Calculated properties

DFT-PBE predicts that AlAs2Ga3In4P6 (Pm, no. 6) has an average nearest-neighbor distance around Ga (CN = 4) of 2.452 angstrom and an average nearest-neighbor distance around Al (CN = 4) of 2.439 angstrom. DFT-PBE predicts that Al3Ga2InN6 (Cm, no. 8) has an average nearest-neighbor distance around Ga (CN = 4) of 1.969 angstrom.